Compound, Space group, Theory, Formation energy [eV per atom]
TlTa2Te4, R-3m, r2SCAN+rVV10, -0.34
HgAu2O4, I41/a, r2SCAN meta-GGA, -0.29
Pb₂Cl₃F, "P4̄m2, no. 115", r2SCAN meta-GGA, -1.61
ZnUO₄, "R3̄m, no. 166", r2SCAN+D4, -2.66
Li₂MoRuAl₄, "P4/mmm, no. 123", r2SCAN meta-GGA, -0.29
Tl₂CdBr₈, "P3̄, no. 147", rev-vdW-DF2, -0.50
Rb₂SbCl₅, "I4mm, no. 107", r2SCAN+rVV10, -1.73
Pb₂Pt₃O₈, "R3̄m, no. 166", r2SCAN meta-GGA, -0.83
Na₃RhSi, "P4/nmm, no. 129", r2SCAN meta-GGA, -0.35
Na3CoH6, R-3, r2SCAN meta-GGA, -0.29
Sr₂Mg₂Hg, "Immm, no. 71", r2SCAN meta-GGA, -0.22
K₂CuP, "Cmcm, no. 63", r2SCAN meta-GGA, -0.44